Simulation summary

formula & space group & case & method & result \\
\hline
Ca2BiSbO6 & R3 & neutral Ca-on-Sb antisite, 40-atom cell & HSE06 & theoretical largest E$_g$ near the Fermi energy 1.603 eV; theoretical electronic gap between occupied and empty levels 1.125 eV; total spin magnetic moment of the cell 3 μ_B; max. atomic spin moment m$_s$ 0.337 μ_B \\
MgGaAs(100) surface & No. 5 & 11.1 Å film & r2SCAN & theoretical energy band gap 0.18 eV \\
Ba$_2$Sr$_4$Bi$_3$O$_2$ & No. 139 & - & r2SCAN & volume per atom 33.0 A^3/atom \\
Sc3BiTe2 & Immm & - & PET-OMat-S (machine-learned potential) & E$_{form}$ -0.95 eV per atom \\
MoSi$_3$C$_4$ & No. 25 & - & MS-PBEl & density of states within about 0.4 eV of the Fermi energy 0.280 states/eV per atom \\
HgZn$_2$SeTe$_2$ & No. 8 & - & r2SCAN & E$_{form}$ -0.48 eV per atom \\
HfZrNi2Au & Cmmm & - & PET-OMat-S (machine-learned potential) & compression modulus 156 GPa \\
Bi$_2$Te$_2$Se & No. 8 & - & GFN1-xTB (tight binding) & Voigt–Reuss–Hill shear modulus 18.20 GPa; aggregate Young's modulus Y (VRH) 48.92 GPa; Bi$_2$Te$_3$–Bi$_2$Se$_3$ mixing energy (R3m endmembers as reference) 3.715 meV/atom; ν$_H$ 0.344 \\